Computed values

crystal  case  functional  remark  result
amorphous oxide of Ga and Zn in the atomic ratio 1:1  O atom (neighbours Zn at 1.98 Å (which has 4 O), Zn at 1.98 Å (4 O), Zn at 2.01 Å (4 O), Zn at 2.03 Å (4 O); 2.69 Å from the defect) at an O vacancy (charge +2; the missing O was bonded to 1 Ga and 2 Zn; nearest metals Zn at 1.9 Å, Ga at 2.4 Å, Zn at 2.4 Å, Ga at 2.7 Å and Zn at 2.8 Å), 1 eV broadening, energy scale calibrated to ZnO's measured peak  LAK with a full core hole on r²SCAN geometries  not checked against measurements; a learned potential made the glass  O K-edge XANES peak height (absolute cross section, peak 1 of 3) 1.17 Mb; peak absorption cross section at the oxygen K edge (2nd peak out of 3) 0.63 Mb; O K-edge NEXAFS cross section at the 3rd of 3 maxima 0.47 Mb
amorphous mixed oxide of indium, gallium and zinc in the atomic proportions 3:1:2  O atom (neighbours Ga at 1.87 Å (which has 4 O), Zn at 2.19 Å (4 O), In at 2.31 Å (5 O), In at 2.35 Å (5 O); 2.79 Å from the defect) at an O vacancy (charge +2; the missing O was bonded to 3 In and 1 Zn; nearest metals In at 2.4 Å, In at 2.4 Å, In at 2.4 Å, Zn at 2.9 Å and In at 3.2 Å), 1 eV broadening, energy scale calibrated to ZnO's measured peak  r²SCAN with a full core hole  not checked against measurements; a learned potential made the glass  O K-edge XANES peak height (absolute cross section, peak 1 of 3) 1.08 Mb; peak absorption cross section at the oxygen K edge (2nd peak out of 3) 0.49 Mb; O K-edge NEXAFS cross section at the 3rd of 3 maxima 0.50 Mb
amorphous mixed oxide of indium, gallium and zinc in the atomic proportions 10:1:1  O atom (neighbours Zn at 2.05 Å (which has 4 O), In at 2.07 Å (5 O), In at 2.22 Å (6 O), In at 2.40 Å (6 O)), defect-free, quenched sample 6, 1 eV broadening, energy scale calibrated to ZnO's measured peak  r²SCAN with a full core hole  not checked against measurements; a learned potential made the glass  O K-edge XANES peak height (absolute cross section, peak 1 of 2) 1.03 Mb; peak absorption cross section at the oxygen K edge (2nd peak out of 2) 0.65 Mb
amorphous In-Zn oxide (In:Zn = 1:2)  O atom (neighbours Zn at 1.86 Å (which has 4 O), Zn at 1.90 Å (4 O), Zn at 1.90 Å (4 O)), defect-free, quenched sample 6, 1 eV broadening, energy scale calibrated to ZnO's measured peak  LAK with a full core hole on r²SCAN geometries  not checked against measurements; a learned potential made the glass  O K-edge XANES peak height (absolute cross section, peak 1 of 3) 0.85 Mb; peak absorption cross section at the oxygen K edge (2nd peak out of 3) 0.74 Mb; O K-edge NEXAFS cross section at the 3rd of 3 maxima 0.53 Mb
amorphous In-Ga oxide (In:Ga = 1:1)  O atom (neighbours Ga at 1.90 Å (which has 4 O), In at 2.11 Å (5 O), In at 2.22 Å (6 O), Ga at 2.34 Å (6 O)), defect-free, quenched sample 6, 1 eV broadening, energy scale calibrated to ZnO's measured peak  r²SCAN with a full core hole  not checked against measurements; a learned potential made the glass  O K-edge XANES peak height (absolute cross section, peak 1 of 4) 1.10 Mb; peak absorption cross section at the oxygen K edge (2nd peak out of 4) 0.77 Mb; O K-edge NEXAFS cross section at the 3rd of 4 maxima 0.72 Mb; σ<sub>abs</sub> at the 4th of 4 O K-edge maxima 0.40 Mb
amorphous InGaZnO4 (cooled at 270 K/ps)  O atom (neighbours Ga at 1.88 Å (which has 4 O), In at 2.08 Å (5 O), Zn at 2.28 Å (5 O), In at 2.36 Å (6 O)), defect-free, quenched sample 7, 1 eV broadening, energy scale calibrated to ZnO's measured peak  r²SCAN with a full core hole  not checked against measurements; a learned potential made the glass  O K-edge XANES peak height (absolute cross section, peak 1 of 3) 1.05 Mb; peak absorption cross section at the oxygen K edge (2nd peak out of 3) 0.77 Mb; O K-edge NEXAFS cross section at the 3rd of 3 maxima 0.57 Mb
amorphous mixed oxide of indium, gallium and zinc in the atomic proportions 1:3:2  O atom (neighbours Ga at 1.81 Å (which has 4 O), Zn at 1.89 Å (4 O), In at 2.17 Å (5 O)), defect-free, quenched sample 7, 1 eV broadening, energy scale calibrated to ZnO's measured peak  r²SCAN with half a core hole  not checked against measurements; a learned potential made the glass  O K-edge XAS cross section at the maximum of the sole peak 1.22 Mb
Ga<sub>2</sub>O<sub>3</sub> (amorphous)  O atom (neighbours Ga at 1.82 Å (which has 4 O), Ga at 1.90 Å (6 O), Ga at 1.96 Å (6 O)), defect-free, quenched sample 8, 1 eV broadening, energy scale calibrated to ZnO's measured peak  LAK with a full core hole on r²SCAN geometries  not checked against measurements; a learned potential made the glass  O K-edge XANES peak height (absolute cross section, peak 1 of 2) 1.04 Mb; peak absorption cross section at the oxygen K edge (2nd peak out of 2) 0.94 Mb
amorphous In-Ga-Zn oxide (In:Ga:Zn = 1:3:6)  O atom (neighbours Ga at 1.83 Å (which has 4 O), Zn at 2.03 Å (4 O), In at 2.10 Å (6 O)), defect-free, quenched sample 7, 1 eV broadening, energy scale calibrated to ZnO's measured peak  r²SCAN with half a core hole  not checked against measurements; a learned potential made the glass  O K-edge XANES peak height (absolute cross section, peak 1 of 3) 1.12 Mb; peak absorption cross section at the oxygen K edge (2nd peak out of 3) 1.33 Mb; O K-edge NEXAFS cross section at the 3rd of 3 maxima 0.42 Mb
amorphous mixed oxide of indium, gallium and zinc in the atomic proportions 3:2:1  O atom (of a hydroxyl; neighbours Ga at 1.90 Å (which has 4 O), Zn at 2.00 Å (5 O); H at 1.000 Å; 1.0 Å from the defect) at interstitial H (charge +1; as a hydroxyl; nearest metals Ga at 2.2 Å, Ga at 2.4 Å, Zn at 2.5 Å, In at 3.0 Å and In at 3.0 Å), 1 eV broadening, energy scale calibrated to ZnO's measured peak  r²SCAN with half a core hole  not checked against measurements; a learned potential made the glass  O K-edge XANES peak height (absolute cross section, peak 1 of 2) 1.71 Mb; peak absorption cross section at the oxygen K edge (2nd peak out of 2) 0.50 Mb
amorphous oxide of In and Zn in the atomic ratio 1:5  O atom (neighbours Zn at 1.89 Å (which has 3 O), Zn at 1.94 Å (3 O), Zn at 1.99 Å (4 O), In at 2.23 Å (6 O); 3.45 Å from the defect) at an O vacancy (charge +2; the missing O was bonded to 4 Zn; nearest metals Zn at 2.1 Å, Zn at 2.5 Å, Zn at 2.6 Å, Zn at 2.7 Å and Zn at 3.7 Å), 1 eV broadening, energy scale calibrated to ZnO's measured peak  r²SCAN with a full core hole  not checked against measurements; a learned potential made the glass; includes a lasting rearrangement of the glass  O K-edge XANES peak height (absolute cross section, peak 1 of 3) 0.95 Mb; peak absorption cross section at the oxygen K edge (2nd peak out of 3) 0.96 Mb; O K-edge NEXAFS cross section at the 3rd of 3 maxima 0.55 Mb
amorphous In-Zn oxide (In:Zn = 1:3)  O atom (of a hydroxyl; neighbours Zn at 2.07 Å (which has 4 O), In at 2.22 Å (6 O), In at 2.35 Å (6 O); H at 0.974 Å; 0.97 Å from the defect) at interstitial H (charge +1; as a hydroxyl; nearest metals Zn at 2.4 Å, In at 2.5 Å, Zn at 2.5 Å, In at 2.6 Å and Zn at 3.0 Å), 1 eV broadening, energy scale calibrated to ZnO's measured peak  r²SCAN with half a core hole  not checked against measurements; a learned potential made the glass  O K-edge XANES peak height (absolute cross section, peak 1 of 2) 1.25 Mb; peak absorption cross section at the oxygen K edge (2nd peak out of 2) 1.25 Mb
amorphous oxide of Ga and Zn in the atomic ratio 2:1  O atom (neighbours Ga at 1.88 Å (which has 4 O), Ga at 1.93 Å (5 O), Zn at 1.94 Å (4 O)), defect-free, quenched sample 6, 1 eV broadening, energy scale calibrated to ZnO's measured peak  r²SCAN with half a core hole  not checked against measurements; a learned potential made the glass  O K-edge XANES peak height (absolute cross section, peak 1 of 2) 1.21 Mb; peak absorption cross section at the oxygen K edge (2nd peak out of 2) 1.18 Mb
amorphous In-Ga oxide (In:Ga = 2:1)  O atom (neighbours Ga at 1.86 Å (which has 4 O), Ga at 2.08 Å (4 O), In at 2.13 Å (5 O), In at 2.47 Å (6 O); 2.46 Å from the defect) at an O vacancy (charge 0; the missing O was bonded to 1 In and 2 Ga; nearest metals In at 1.8 Å, Ga at 1.8 Å, Ga at 2.7 Å, Ga at 3.0 Å and In at 3.6 Å), 1 eV broadening, energy scale calibrated to ZnO's measured peak  r²SCAN with a full core hole  not checked against measurements; a learned potential made the glass; the structure isn't a minimum in HSE06; it may ionize in a larger cell  O K-edge XANES peak height (absolute cross section, peak 1 of 3) 1.00 Mb; peak absorption cross section at the oxygen K edge (2nd peak out of 3) 0.82 Mb; O K-edge NEXAFS cross section at the 3rd of 3 maxima 0.85 Mb
amorphous In-Ga-Zn oxide (In:Ga:Zn = 2:1:3)  O atom (neighbours Ga at 1.86 Å (which has 4 O), Zn at 2.02 Å (4 O), Zn at 2.04 Å (4 O), In at 2.20 Å (5 O)), defect-free, quenched sample 2, 1 eV broadening, energy scale calibrated to ZnO's measured peak  r²SCAN with half a core hole  not checked against measurements; a learned potential made the glass  O K-edge XANES peak height (absolute cross section, peak 1 of 3) 1.07 Mb; peak absorption cross section at the oxygen K edge (2nd peak out of 3) 1.47 Mb; O K-edge NEXAFS cross section at the 3rd of 3 maxima 0.38 Mb
amorphous oxide of In and Zn in the atomic ratio 2:1  O atom (of a hydroxyl; neighbours Zn at 2.02 Å (which has 4 O), Zn at 2.09 Å (4 O), In at 2.33 Å (6 O); H at 0.967 Å; 0.97 Å from the defect) at interstitial H (charge +1; as a hydroxyl; nearest metals Zn at 2.4 Å, Zn at 2.5 Å, Zn at 2.5 Å, In at 2.8 Å and Zn at 2.9 Å), 1 eV broadening, energy scale calibrated to ZnO's measured peak  r²SCAN with a full core hole  not checked against measurements; a learned potential made the glass  O K-edge XANES peak height (absolute cross section, peak 1 of 2) 1.07 Mb; peak absorption cross section at the oxygen K edge (2nd peak out of 2) 1.01 Mb
amorphous mixed oxide of indium, gallium and zinc in the atomic proportions 1:4:1  O atom (neighbours Ga at 1.84 Å (which has 4 O), In at 2.03 Å (5 O), Zn at 2.07 Å (5 O)), defect-free, quenched sample 1, 1 eV broadening, energy scale calibrated to ZnO's measured peak  r²SCAN with a full core hole  not checked against measurements; a learned potential made the glass  O K-edge XANES peak height (absolute cross section, peak 1 of 3) 0.97 Mb; peak absorption cross section at the oxygen K edge (2nd peak out of 3) 0.81 Mb; O K-edge NEXAFS cross section at the 3rd of 3 maxima 0.77 Mb
amorphous oxide of Ga and Zn in the atomic ratio 5:1  O atom (neighbours Ga at 1.84 Å (which has 4 O), Ga at 1.87 Å (4 O), Ga at 1.88 Å (5 O); 1.93 Å from the defect) at an O vacancy (charge +2; the missing O was bonded to 3 Ga; nearest metals Ga at 2.0 Å, Ga at 2.1 Å, Ga at 2.7 Å, Ga at 2.9 Å and Ga at 3.3 Å), 1 eV broadening, energy scale calibrated to ZnO's measured peak  LAK with a full core hole on r²SCAN geometries  not checked against measurements; a learned potential made the glass; includes a lasting rearrangement of the glass  O K-edge XANES peak height (absolute cross section, peak 1 of 3) 0.97 Mb; peak absorption cross section at the oxygen K edge (2nd peak out of 3) 1.17 Mb; O K-edge NEXAFS cross section at the 3rd of 3 maxima 0.34 Mb
amorphous oxide of In and Zn in the atomic ratio 5:1  O atom (neighbours Zn at 1.96 Å (which has 4 O), In at 2.11 Å (5 O), In at 2.19 Å (6 O), In at 2.22 Å (6 O)), defect-free, quenched sample 3, 1 eV broadening, energy scale calibrated to ZnO's measured peak  LAK with a full core hole on r²SCAN geometries  not checked against measurements; a learned potential made the glass  O K-edge XANES peak height (absolute cross section, peak 1 of 2) 1.11 Mb; peak absorption cross section at the oxygen K edge (2nd peak out of 2) 0.68 Mb
amorphous oxide of Ga and Zn in the atomic ratio 1:5  O atom (neighbours Ga at 1.89 Å (which has 4 O), Zn at 1.89 Å (3 O), Zn at 2.01 Å (4 O), Zn at 2.06 Å (4 O)), defect-free, quenched sample 2, 1 eV broadening, energy scale calibrated to ZnO's measured peak  r²SCAN with half a core hole  not checked against measurements; a learned potential made the glass  O K-edge XANES peak height (absolute cross section, peak 1 of 3) 1.06 Mb; peak absorption cross section at the oxygen K edge (2nd peak out of 3) 1.15 Mb; O K-edge NEXAFS cross section at the 3rd of 3 maxima 0.76 Mb
amorphous mixed oxide of indium, gallium and zinc in the atomic proportions 5:1:3  O atom (neighbours Zn at 2.03 Å (which has 5 O), Zn at 2.06 Å (5 O), In at 2.08 Å (5 O), In at 2.32 Å (5 O)), defect-free, quenched sample 6, 1 eV broadening, energy scale calibrated to ZnO's measured peak  r²SCAN with a full core hole  not checked against measurements; a learned potential made the glass  O K-edge XANES peak height (absolute cross section, peak 1 of 5) 0.95 Mb; peak absorption cross section at the oxygen K edge (2nd peak out of 5) 0.71 Mb; O K-edge NEXAFS cross section at the 3rd of 5 maxima 0.68 Mb; σ<sub>abs</sub> at the 4th of 5 O K-edge maxima 0.44 Mb; σ<sub>abs</sub> at the 5th of 5 O K-edge maxima 0.45 Mb
amorphous mixed oxide of indium, gallium and zinc in the atomic proportions 2:1:1  O atom (neighbours Ga at 1.86 Å (which has 5 O), Ga at 1.88 Å (5 O), Zn at 2.10 Å (4 O), In at 2.14 Å (6 O)), defect-free, quenched sample 8, 1 eV broadening, energy scale calibrated to ZnO's measured peak  r²SCAN with a full core hole  not checked against measurements; a learned potential made the glass  O K-edge XANES peak height (absolute cross section, peak 1 of 2) 0.84 Mb; peak absorption cross section at the oxygen K edge (2nd peak out of 2) 1.31 Mb
amorphous oxide of Ga and Zn in the atomic ratio 1:2  O atom (neighbours Zn at 1.88 Å (which has 4 O), Zn at 1.89 Å (4 O), Zn at 1.90 Å (5 O)), defect-free, quenched sample 1, 1 eV broadening, energy scale calibrated to ZnO's measured peak  r²SCAN with a full core hole  not checked against measurements; a learned potential made the glass  O K-edge XANES peak height (absolute cross section, peak 1 of 3) 1.03 Mb; peak absorption cross section at the oxygen K edge (2nd peak out of 3) 0.46 Mb; O K-edge NEXAFS cross section at the 3rd of 3 maxima 0.42 Mb
amorphous oxide of In and Ga in the atomic ratio 1:2  O atom (neighbours Ga at 1.85 Å (which has 4 O), Ga at 1.89 Å (5 O), In at 2.28 Å (6 O)), defect-free, quenched sample 1, 1 eV broadening, energy scale calibrated to ZnO's measured peak  r²SCAN with a full core hole  not checked against measurements; a learned potential made the glass  O K-edge XANES peak height (absolute cross section, peak 1 of 2) 1.10 Mb; peak absorption cross section at the oxygen K edge (2nd peak out of 2) 0.89 Mb